Simulation summary

Ge3N4 in P31c, V substituting for Ge (site 2 of 2), 1 in 12 by PBEsol+DMFT => largest screened d-shell local moment in the paramagnetic phase 0.989 μB, maximum instantaneous local moment of a d shell 1.655 μB
RbS2Se in P1 by WC => orientationally averaged effective hole mass (harmonic average) 1.032 m₀